Calculated properties

At the r²SCAN level, Al3Sc in Pm-3m (L12 structure, in uniaxial strain normal to (100), lateral lattice held) (remark: not checked against measurements; approximate; only a few wavevectors were tested) shows a true stress at the first instability (by a soft phonon) of 16.0 GPa and an engineering tensile strain at the first instability of 13.2 %.